We ran PBE on TlGa2P3 (I-4m2) and found that its elastic Debye temperature is 319.0 K.
We ran PBE+D3(BJ) on rhombohedral AgBiSeTe (R3m) and found that its mean electron effective mass is 0.33 electron masses.